Computed values

| Compound | Space group | Functional | Remark | Formation energy referenced to the P4/mmm phases of Ru<sub>3</sub>ZnSi<sub>2</sub> and Ru<sub>3</sub>ZnGe<sub>2</sub> [meV atom⁻¹] |
|---|---|---|---|---|
| Ru<sub>6</sub>Zn<sub>2</sub>SiGe<sub>3</sub> | I4mm | vdW-DF-cx | doubtful: it includes the strain energy of another functional's geometry | 7.930 |